At the r2SCAN+D4 level, Sb substituting for S in Ga4Te2SeS (P3m1) (1 in 4) (remark: doubtful) shows a net spin magnetic moment per cell of 0.201 μB and a maximum site-projected spin moment of 0.036 μB.